{"formula": "low-density a-InGaZnO₄ model with ρ = 5.53 g·cm⁻³", "case": "O atom (bonded to 1 In, 1 Ga and 1 Zn; 3.13 Å from the defect) at an O vacancy holding two H (charge +2; as one H on metal and a hydroxyl; the missing O was bonded to 2 In, 1 Ga and 1 Zn; nearest metals Ga at 1.7 Å, Zn at 2.0 Å, In at 2.6 Å, In at 2.9 Å and Ga at 3.1 Å)", "xc": "LAK on r2SCAN geometries", "remark": "such values missed their lab check; a learned potential made the glass", "quadrupole coupling C_Q of ¹⁷O [MHz]": 5.33}